Simulation summary

In2GaAl3P3As3 in Cm, (010) surface plane, 18.2 Å thin film by WC → calculated smallest direct gap 1.331 eV
HfO2 in P4_2/nmc, (100) surface plane, 8.9 Å thin film by LDA (remark: doubtful: it includes the strain energy of another functional's geometry) → surface energy 1.9 J/m²
TiInO3 in R3c by SevenNet-0 (machine-learned potential) → shear modulus (Hill average) 49.49 GPa, Young's modulus (Hill average) 131.4 GPa, highest zone-centre vibration of the computed cell 521.5 cm⁻¹
TiS2 in P6_3/mmc, sheet, layer number N = 1 by HSE06 → calculated smallest direct gap 2.119 eV
In3Ga5Se8, sheet by r2SCAN+D4 (remark: doubtful) → hole mass (harmonic mean over directions) 3.734 m_e
ordered Sn0.875Ge0.125 in P-43m by CHGNet 0.3.0 (machine-learned potential) → energy of mixing from Sn and Ge in the Fd-3m structure 12.65 meV/atom
Sc2TaNbN4 in P-6m2, (11-20) surface plane, 4.6 Å thin film by PBEsol → calculated band gap 0.0 eV
MgZrSb2 in R-3m by PBEsol → lattice constant a 4.034 Å, lattice constant c 21.28 Å
Na2LiGa3S3Se3 in P31m, (10-10) surface plane, 5.6 Å thin film by HSE06@PBE (remark: doubtful: the cells may differ in a second way, such as a distortion that only some of them made, so their differences needn't come from the stated change) → calculated band gap 3.1 eV
K2BiPb3 in R-3m by r²SCAN (remark: doubtful: the k-mesh, or the interpolation on it, may be too coarse) → density of states within about 0.4 eV of the Fermi level 0.392 states/eV per atom, energy of mixing from KBi2 and KPb2 in the Fd-3m structure -11.03 meV/atom
ordered Sc0.5Al0.5N in P4/mmm, (110) surface plane, 8.6 Å thin film by HSE06 → ionization potential 4.2 eV
MgCuZn in Imma, Cd substituting for Mg, 8.33% Cd by PBEsol → density of states within about 0.4 eV of the Fermi level 0.270 states/eV per atom
BiSbTe3 in R3m, sheet, 3 monolayers by PBE+D3 (remark: doubtful) → ionization potential 4.8 eV
PdNiGe2 in Pmn21 by PBEsol → energy of formation -0.4 eV per atom
TaSi3C3Sn in Pmm2, neutral tin self-interstitial (Sn_i), 32-site supercell by PBE → density of states within about 0.4 eV of the Fermi level 0.143 states/eV per atom
LiGaGe in P6_3mc, (11-20) surface plane, 6.3 Å thin film by PBEsol → work function 4.5 eV